Simulation summary

Task: estimate the DFT (PBEsol) result for the monoclinic LiVTiSe4 (010) surface (Cm) (film thickness 6.9 Å).
Answer: E_vac − E_CBM 5.1 eV

Q: What does DFT (PBEsol) give for a zinc-on-germanium substitution (Zn_Ge) in rhombohedral Sr2NiGe (R3m) (substitution level 1/7)?
A: The DOS near EF (about ±0.4 eV) is 0.828 states/eV per atom.

Task: estimate the hybrid DFT (HSE06) result for the orthorhombic YB (100) surface (Cmcm) (film thickness 5.3 Å).
Answer: computed energy gap 0.0 eV

Q: What does hybrid DFT (HSE06) give for the stannite-type Cu2HgSiTe4 (100) surface (film thickness 12.2 Å)?
A: The E_vac − E_CBM is 4.6 eV.

Task: estimate the r2SCAN+SOC result for a silicon-on-arsenic substitution (Si_As) (8-fold site) in tetragonal La2Ir4InAs3 (P-4m2) (substitution level 1/12).
Answer: DOS near EF (about ±0.4 eV) 0.492 states/eV per atom

Q: What does AM05 give for the tetragonal SrLa2 (110) surface (I4/mmm) (film thickness 5.3 Å)?
A: The electron work function is 1.6 eV.

Task: estimate the DFT (PBEsol) result for a gallium-on-tin substitution (Ga_Sn) in hexagonal Ti3Sn (substitution level 1/6).
Answer: substitutional energy 0.1 eV

Task: estimate the DFT (PBEsol) result for tetragonal ZrVGe (I4/mmm).
Answer: formation enthalpy -0.7 eV/atom

Q: What does DFT (PBEsol) give for the (100) surface of Ti2Bi (I4/mmm) (8.1 Å film) (remark: doubtful: the cells may differ in a second way, such as a distortion that only some of them made, so their differences needn't come from the stated change)?
A: The electron work function is 4.1 eV.

Task: estimate the hybrid DFT (HSE06) result for a zirconium-on-tantalum substitution (Zr_Ta) in trigonal K3ScTa2O9 (P-3m1) (substitution level 1/6) (remark: doubtful: it includes the strain energy of another functional's geometry).
Answer: substitutional energy 2.3 eV

Q: What does DFT (r2SCAN) give for the tetragonal CoIn2 (101) surface (I4/mcm) (film thickness 8.4 Å) (remark: doubtful: it includes the strain energy of another functional's geometry)?
A: The specific surface energy is 0.9 J m⁻².

Q: What does DFT (r2SCAN) give for monoclinic Mg3Au2InGe3 (Cm)?
A: The computed energy gap is 0.0 eV.